Simulation summary

crystal	symmetry	case	method	remark	work function φ [eV]
RhPoBr	-	neutral Br vacancy defect (Vac(Br)) in a sheet, 36 atoms/cell	DFT (LDA)	doubtful	4.54
Y4Au5In	P4/mmm	(110) surface, 5.0 Å film	DFT-r2SCAN	-	3.42
LaNiCu2	P-1	(001) surface, 18.0 Å film	AM05	-	3.43
orthorhombic Ni₅In	Cmmm, No. 65	(100) surface, slab thickness = 5.5 Å	DFT-r2SCAN	doubtful	4.55
orthorhombic Ba₂AuSe	Pmmn, No. 59	(100) surface, slab thickness = 9.1 Å	DFT-HSE06	-	2.37
MgCoGa2	P21/c	(010) surface, 10.7 Å film	TM	-	4.53
VCr₄Al	-	film with its surfaces parallel to the (101) planes, ca. 8 Å thick, outermost chromium exchanged for tungsten	DFT-r2SCAN	doubtful: the cells may be in different spin or electronic states, so their differences needn't come from the stated change	3.96
tetragonal HfRuPtSi₂	I4̄m2, No. 119	(100) surface, slab thickness = 3.9 Å	DFT-HSE06	-	4.55